At the PBEsol on HSE06 geometries level, Zn on Si's site next to interstitial C in diamond cubic Si (Fd-3m) (charge -1, spin 1/2, about C2v symmetry, nucleus: Si with 4 Si at 2.34 to 2.36 Å, 5.2 Å from the atom with the most spin, mean of 4 alike) (remark: a lower, rearranged state exists) shows an integrated spin magnetization in the atom's Voronoi volume of 0.013 electrons.